Crystal; System; Theory; Remark; Result
Pt substituting for Ti in amorphous Ru50Ti50; mean over sites; RPBE on r2SCAN geometries; "not checked against measurements; a learned potential made the glass; only 1 site gave a value"; substitution energy (against bulk Pt and bulk Ti) -0.09 eV
N-terminated ε-TaN(10-11) with Zr in place of one N atom in the top plane; Zr relaxes off the site; RPBE on rescaled rev-vdW-DF2 geometries; the same calculation in rev-vdW-DF2 missed its lab check on pure metals; substitution energy (Zr taken from solid Zr, N returned to gaseous NH3 minus 3/2 H2) 2.25 eV
Ir_Ta in TaSi2(10-12) (Si-terminated, site depth 3.3 Å); -; RPBE on rescaled rev-vdW-DF2 geometries; the same calculation in rev-vdW-DF2 missed its lab check on pure metals; "substitution energy (Ir taken from solid Ir, Ta returned to solid Ta) 0.67 eV; segregation energy (from the like site 4.2 Å deep, negative if this site is favored) -0.38 eV"
Mg substituting for Ni in amorphous Ni60Nb40; mean over sites; PBEsol on r2SCAN geometries; "not checked against measurements; a learned potential made the glass; only 2 sites gave a value"; substitution energy (against bulk Mg and bulk Ni) 1.44 eV
single Nb-for-Ti substitution 5.1 Å under the mixed Si–Ti termination of TiSi(210); axes b < c < a; BEEF-vdW on rescaled rev-vdW-DF2 geometries; the same calculation in rev-vdW-DF2 missed its lab check on pure metals; substitution energy (Nb taken from solid Nb, Ti returned to solid Ti) 0.21 eV
Ir at one Si site 5.4 Å deep in the Si-terminated C49-TiSi2(021) slab; axes a < c < b; RPBE on rescaled rev-vdW-DF2 geometries; "the same calculation in rev-vdW-DF2 missed its lab check on pure metals; the real surface would probably be partly covered by its own adatoms"; substitution energy (Ir taken from solid Ir, Si returned to solid Si) 0.83 eV
substitutional H replacing one Ti atom at a depth of 4.2 Å beneath the TiN(100) surface; H sits at the side of the vacancy, whose formation is included; RPBE on rescaled rev-vdW-DF2 geometries; "the same calculation in rev-vdW-DF2 missed its lab check on pure metals; run without spin, though it may be magnetic"; substitution energy (H taken from gaseous ½ H2, Ti returned to solid Ti) 3.44 eV
Na on Ni's site in amorphous Ni50Ta50; mean over sites; RPBE on r2SCAN geometries; "not checked against measurements; a learned potential made the glass; only 2 sites gave a value"; substitution energy (against bulk Na and bulk Ni) 3.71 eV
Mg in place of one Sc atom 4.8 Å below the Sc-terminated ScSi(010) surface; axes c < a < b; r2SCAN+rVV10 on rescaled rev-vdW-DF2 geometries; "the same calculation in rev-vdW-DF2 missed its lab check on pure metals; run without spin, though it may be magnetic"; substitution energy (Mg taken from solid Mg, Sc returned to solid Sc) 1.84 eV
Bi substituting for Ta in amorphous Ru50Ta50; mean over sites; PBEsol on r2SCAN geometries; "not checked against measurements; a learned potential made the glass; only 2 sites gave a value"; substitution energy (against bulk Bi and bulk Ta) 1.74 eV
Li on Ni's site in amorphous Ni55W45; mean over sites; PBEsol on r2SCAN geometries; "not checked against measurements; a learned potential made the glass"; substitution energy (against bulk Li and bulk Ni) 0.93 eV
Ti in place of one Mo atom 2.5 Å below the Mo(111) surface; -; r2SCAN+rVV10 on rescaled rev-vdW-DF2 geometries; the same calculation in rev-vdW-DF2 missed its lab check on pure metals; "substitution energy (Ti taken from solid Ti, Mo returned to solid Mo) -0.63 eV; segregation energy (from the like site 5.2 Å deep, negative if this site is favored) -0.06 eV"
one iridium atom replacing aluminum in the uppermost plane of the aluminum-terminated (001) face of theta-CuAl2; Ir relaxes off the site; r2SCAN+rVV10 on rescaled rev-vdW-DF2 geometries; "the same calculation in rev-vdW-DF2 missed its lab check on pure metals; run without spin, though it may be magnetic"; "substitution energy (Ir taken from solid Ir, Al returned to solid Al) -0.69 eV; segregation energy (from the like site 4.7 Å deep, negative if this site is favored) 0.05 eV"
La substituting for Cu in amorphous Cu50Zr50; mean over sites; r²SCAN; "not checked against measurements; a learned potential made the glass"; substitution energy (against bulk La and bulk Cu) 1.74 eV
Ru(10-11) with one Ru atom 2.3 Å below the surface replaced by Ni; -; rev-vdW-DF2; this method missed its lab check on pure metals; "substitution energy (Ni taken from ferromagnetic solid Ni, Ru returned to solid Ru) 0.54 eV; segregation energy (from the like site 4.4 Å deep, negative if this site is favored) 0.16 eV"
palladium substituted for one aluminum atom 2.7 Å beneath the aluminum-terminated (110) surface of gamma TiAl; indices of the four-atom cell; BEEF-vdW on rescaled rev-vdW-DF2 geometries; the same calculation in rev-vdW-DF2 missed its lab check on pure metals; "substitution energy (Pd taken from solid Pd, Al returned to solid Al) -0.30 eV; segregation energy (from the like site 5.5 Å deep, negative if this site is favored) -0.10 eV"